Crystal	Functional	Remark	Result
tetragonal zinc tin arsenide (110) covered by cubic FeCo(110)	r2SCAN+rVV10	this method failed a lab check: work of separation	work of separation (WoS) 2.47 J/m^2
hexagonal molybdenum monocarbide (101̄0) covered by monoclinic Ni₃Sn₄(001)	r2SCAN+rVV10	-	work of separation (WoS) 2.99 J/m^2; shortest film–substrate distance 2.02 Å; work function of Ni₃Sn₄ minus that of MoC -0.98 eV
Im-3m Cr(110) on P212121 As2O5(100)	r2SCAN+rVV10	this method failed a lab check: work of separation	work of separation (WoS) 4.57 J/m^2
tetragonal PZT 50/50 (110) [perovskite (100)] covered by D022 NbGa₃(001)	r2SCAN+rVV10	this method failed a lab check: work of separation	work of separation (WoS) 1.31 J/m^2
yttrium fluoride (111) covered by osmium(0001)	r2SCAN+rVV10	this method failed a lab check: a work of adhesion's change between two substrates	interfacial cleavage energy 0.70 J/m^2; W_ad (capped at 2γ_metal) 0.70 J/m^2; Young's contact angle 144 deg
I-42d AgInS2(110) on P-4m2 AlInP2(112) [zincblende (110)], fit 2	r2SCAN+rVV10	-	interfacial separation energy per unit area 1.55 J/m^2; shortest cross-interface distance d_min 2.28 Å; interfacial dipole step Δ_dip 0.23 eV
magnesium silicon nitride (100) covered by lithium(110)	r2SCAN+rVV10	this method failed its lab check	interfacial cleavage energy 1.62 J/m^2; W_ad (capped at 2γ_metal) 1.10 J/m^2; Young's contact angle 0 deg
monoclinic gallium(III) selenide (010) covered by rhombohedral antimony(011̄5)	r2SCAN+rVV10	this method failed a lab check: work of separation	work of separation (WoS) 0.32 J/m^2
tin selenide (010) [Cmcm] covered by hexagonal molybdenum diselenide (0001)	r2SCAN+rVV10	-	work of separation (WoS) 0.42 J/m^2; shortest film–substrate distance 3.49 Å; interface dipole (ID) 0.16 eV
baddeleyite-structured hafnium oxide (111) covered by titanium aluminide (101)	r2SCAN+rVV10	this method failed a lab check: a work of adhesion's change between two substrates	interfacial cleavage energy 1.63 J/m^2; W_ad (capped at 2γ_metal) 1.63 J/m^2; Young's contact angle 102 deg
tetragonal AlInAs₂(100) [zincblende (110)] covered by cubic TmAu(110)	r2SCAN+rVV10	this method failed a lab check: work of separation	work of separation (WoS) 1.62 J/m^2
zirconium monosilicide (210) covered by palladium(111)	r2SCAN+rVV10	this method failed its lab check	interfacial cleavage energy 3.87 J/m^2; W_ad (capped at 2γ_metal) 3.78 J/m^2; Young's contact angle 0 deg
P42/mnm CoF2(100) on Pnma Ca2Ge(001)	r2SCAN+rVV10	-	work of separation (WoS) 2.00 J/m^2; shortest film–substrate distance 2.13 Å; interface dipole (ID) 2.59 eV
magnesium gallate (001) covered by nickel(001)	r2SCAN+rVV10	this method failed a lab check: a work of adhesion's change between two substrates	interfacial cleavage energy 1.26 J/m^2; W_ad (capped at 2γ_metal) 1.26 J/m^2; Young's contact angle 125 deg
rhombohedral PtTe(0001) covered by β-Ta₂N(0001)	r2SCAN+rVV10	-	work of separation (WoS) 2.34 J/m^2; shortest film–substrate distance 2.67 Å; work function of Ta₂N minus that of PtTe 0.18 eV
AgMg(110) on Sc2O3(110) (bixbyite structure)	r2SCAN+rVV10	this method failed a lab check: a work of adhesion's change between two substrates	interfacial cleavage energy 0.98 J/m^2; W_ad (capped at 2γ_metal) 0.98 J/m^2; Young's contact angle 96 deg